According to DD-PBE0 on HSE06 geometries, Si on La's site next to Y on La's site in hexagonal La2O3 (P-3m1) (charge 0, spin 1/2, about Cs symmetry, nucleus: La with 7 O at 2.35 to 2.76 Å, 3.98 Å from the atom with the most spin, mean of 2 alike) (remark: this charge is never the stable one; the isotropic part lacks core polarization) has an isotropic hyperfine constant a_iso of ¹³⁹La of 25.6 MHz and an anisotropic ¹³⁹La hyperfine coupling constant b (A∥ = a + 2b) of -0.45 MHz.